Simulation summary

Calculations on diffusion of the pair of substitutional S and a vacancy on Si sites in bulk MnP-type NiSi with DFT-PBEsol (remark: not checked against measurements) yield a migration barrier of 1.56 eV. Calculations on diffusion of the pair of substitutional Cl and a vacancy on Cu sites along the Σ5 (310)[001] symmetric tilt grain boundary in θ-CuAl2 with RPBE (remark: not checked against measurements; a path might leave an antisite behind; a lower path may exist) yield a migration barrier (along [1-30]) of 2.18 eV. Calculations on substitutional S–V_Al pair diffusion along the Σ3 (112)[1-10] symmetric tilt grain boundary in CsCl-type NiAl with DFT (r2SCAN) (remark: not checked against measurements; may depend on the cell's width; the defect's lowest form includes an antisite, and might come apart; a path might leave an antisite behind; a lower path may exist) yield a migration barrier (along [1-10]) of 2.02 eV, a migration barrier (along [11-1]) of 2.19 eV, a migration barrier in the easiest direction minus the bulk's of -0.30 eV and a migration barrier in the easiest direction minus the bulk's, plus the segregation energy of -0.97 eV. Calculations on interstitial calcium diffusion in anatase TiO2 (I4_1/amd, no. 141) (path: the lowest for long-range travel, charge +2) with DFT-PBEsol (remark: not checked against measurements) yield a migration barrier of 0.77 eV. With optB86b-vdW on r2SCAN geometries, we obtain for Mg migration by the vacancy mechanism in Nb4N3 (I4/mmm) (on Nb's site, paired with a vacancy of Nb) (remark: not checked against measurements; activation energies built on it missed their lab check) a migration barrier (within the (001) plane) of 3.42 eV, a upper bound on the migration barrier (in all three dimensions) of 4.47 eV and a top of the highest hop in which the guest moves (above the lowest guest-vacancy pair) of 2.45 eV. With DFT-PBEsol, we obtain for diffusion of the pair of substitutional P and a vacancy on Si sites along the (211) twin boundary in C11b WSi2 (remark: not checked against measurements) a migration barrier (along [1-20]) of 1.26 eV, a migration barrier (along [21-5]) of 1.43 eV and a migration barrier in the easiest direction minus the bulk's of 0.30 eV. Calculations on interstitial beryllium diffusion in cubic CoSi2 (Fm-3m, no. 225) with optB86b-vdW on r2SCAN geometries (remark: not checked against measurements) yield a migration barrier (in all three dimensions) of 2.16 eV and a solution energy at the highest saddle (against bulk Be) of 2.87 eV. Calculations on silver diffusion via vacancies in hexagonal ZrB2 (P6/mmm, no. 191) (occupying the Zr lattice site, associated with a missing Zr atom) with PBEsol on r2SCAN geometries (remark: not checked against measurements; activation energies built on it missed their lab check) yield a migration barrier (within the (001) plane) of 4.82 eV, a upper bound on the migration barrier (in all three dimensions) of 8.49 eV and a top of the highest hop in which the guest moves (above the lowest guest-vacancy pair) of 0.77 eV. With DFT (r2SCAN), we obtain for diffusion of the pair of substitutional S and a vacancy on Si sites along the coincidence interface of tetragonal WSi2(110) with N-terminated TiN(111) (surface cell ratio 4:9, misorientation 0.2°, ε1 = 1.2% and ε2 = 0.4% in TiN) (remark: this method missed its lab check; an idealized interface) a migration barrier (along [-111]) of 2.40 eV, a migration barrier (in the plane, perpendicular to [-111]) of 2.40 eV, a migration barrier in the easiest direction minus the bulk's of 1.13 eV and a migration barrier in the easiest direction minus the bulk's, plus the segregation energy of -0.59 eV. Calculations on vacancy-mediated sulfur diffusion on the silicon sublattice in 4H-SiC (path: the lowest for long-range travel within one plane, charge +1) with DD-r2SCAN (remark: not checked against measurements) yield a migration barrier of 6.06 eV. Calculations on W migration by the vacancy mechanism in Ni2Al3 (P-3m1) (on Ni's site, paired with a vacancy of Ni) with RPBE on r2SCAN geometries (remark: not checked against measurements; an upper bound; activation energies built on it missed their lab check) yield a migration barrier (within the (001) plane) of 2.22 eV, a upper bound on the migration barrier (in all three dimensions) of 2.84 eV and a top of the highest hop in which the guest moves (above the lowest guest-vacancy pair) of 2.05 eV. Calculations on Zr migration by the vacancy mechanism in Ta2N (P-31m) (on Ta's site, paired with a vacancy of Ta) with PBEsol on r2SCAN geometries (remark: not checked against measurements; activation energies built on it missed their lab check) yield a migration barrier (within the (001) plane) of 3.67 eV, a upper bound on the migration barrier (in all three dimensions) of 4.34 eV and a top of the highest hop in which the guest moves (above the lowest guest-vacancy pair) of 3.13 eV. With hybrid DFT (HSE06), we obtain for interstitial bromine diffusion in cubic ZnS (path: the lowest for long-range travel, charge +1) (remark: not checked against measurements) a migration barrier of 0.87 eV, a migration volume (positive if pressure raises the barrier) of -1.4 Å³, a slope of the migration barrier with tensile biaxial strain in the (001) plane (minimum over orientations) of -25 meV/%, a slope of the migration barrier with tensile biaxial strain in the (001) plane (maximum over orientations) of 67 meV/%, a slope of the migration barrier with tensile strain under uniaxial stress along [110] (minimum over orientations) of -15 meV/% and a slope of the migration barrier with tensile strain under uniaxial stress along [110] (maximum over orientations) of 40 meV/%. With RPBE on r2SCAN geometries, we obtain for interstitial indium diffusion in orthorhombic TiSi2 (Cmcm, no. 63) (lattice constants a < c < b) (remark: not checked against measurements; a lower, disordered structure isn't counted) a migration barrier (within the (010) plane) of 1.84 eV, a migration barrier (in all three dimensions) of 2.32 eV and a solution energy at the highest saddle (against bulk In) of 7.49 eV. Calculations on interstitial rhenium diffusion in hexagonal V2AlC (P6_3/mmc, no. 194) with optB86b-vdW on r2SCAN geometries (remark: not checked against measurements) yield a migration barrier (within the (001) plane) of 0.69 eV, a upper bound on the migration barrier (in all three dimensions) of 4.82 eV and a solution energy at the highest saddle (against bulk Re) of 4.67 eV. With DFT (r2SCAN), we obtain for vanadium diffusion via vacancies in cubic Ni3Si (Pm-3m, no. 221) (occupying the Ni lattice site, associated with a missing Ni atom) (remark: not checked against measurements; an upper bound; activation energies built on it missed their lab check) a migration barrier (in all three dimensions) of 1.04 eV and a top of the highest hop in which the guest moves (above the lowest guest-vacancy pair) of 0.68 eV. With DFT (r2SCAN), we obtain for interstitial rhodium diffusion in orthorhombic Ni2Si (Pnma, no. 62) (lattice parameters b < a < c) (remark: not checked against measurements) a migration barrier (along [010]) of 1.72 eV, a migration barrier (in all three dimensions) of 1.84 eV and a solution energy at the highest saddle (against bulk Rh) of 4.37 eV. With hybrid DFT (HSE06), we obtain for interstitial silicon diffusion in theta-Al2O3 (C2/m, no. 12) (path: the lowest for long-range travel along one line, charge 0) (remark: not checked against measurements) a migration barrier of 0.32 eV, a migration volume (positive if pressure raises the barrier) of -0.9 Å³, a slope of the migration barrier with tensile biaxial strain in the (001) plane of 43 meV/% and a slope of the migration barrier with tensile strain under uniaxial stress along [100] of -7 meV/%. With DFT-PBEsol, we obtain for interstitial silicon diffusion in cubic BAs (F-43m, no. 216) (path: the lowest for long-range travel, charge 0) (remark: not checked against measurements) a migration barrier of 1.54 eV. Calculations on interstitial magnesium diffusion in hexagonal VN (P-6m2, no. 187) with RPBE on r2SCAN geometries (remark: not checked against measurements) yield a migration barrier (along [001]) of 1.34 eV, a migration barrier (in all three dimensions) of 1.43 eV and a solution energy at the highest saddle (against bulk Mg) of 11.35 eV. Calculations on zinc diffusion via vacancies in hexagonal NbB2 (P6/mmm, no. 191) (occupying the Nb lattice site, associated with a missing Nb atom) with PBEsol on r2SCAN geometries (remark: not checked against measurements; an upper bound; activation energies built on it missed their lab check) yield a migration barrier (within the (001) plane) of 5.54 eV and a top of the highest hop in which the guest moves (above the lowest guest-vacancy pair) of 0.19 eV. Calculations on Zn migration by the vacancy mechanism in Zr (P63/mmc) (on Zr's site, paired with a vacancy of Zr) with RPBE on r2SCAN geometries (remark: not checked against measurements) yield a migration barrier (within the (001) plane) of 0.77 eV, a upper bound on the migration barrier (in all three dimensions) of 0.84 eV, a top of the highest hop in which the guest moves (above the lowest guest-vacancy pair) of 0.77 eV and a solute-vacancy binding energy (positive if they attract) of 0.03 eV. Calculations on interstitial sodium diffusion in cubic TaC (Fm-3m, no. 225) with DFT (r2SCAN) (remark: not checked against measurements) yield a migration barrier (in all three dimensions) of 0.93 eV and a solution energy at the highest saddle (against bulk Na) of 11.88 eV. Calculations on sodium diffusion via vacancies in hexagonal Hf (P6_3/mmc, no. 194) (occupying the Hf lattice site, associated with a missing Hf atom) with PBEsol on r2SCAN geometries (remark: not checked against measurements) yield a migration barrier (in all three dimensions) of 1.02 eV, a top of the highest hop in which the guest moves (above the lowest guest-vacancy pair) of 0.39 eV and a solute-vacancy binding energy (positive if they attract) of 0.18 eV.